According to r2SCAN meta-GGA, rhodium incorporated on the titanium sublattice in Al₃Ti (space group I4/mmm) has a q_Bader(Rh) of -2.28 e, an atomic magnetic moment of rhodium of 0.15 μ_B, a relaxation volume ΔV_rel of -5.3 Å^3 and a minimum Rh-Al distance of 2.65 angstrom.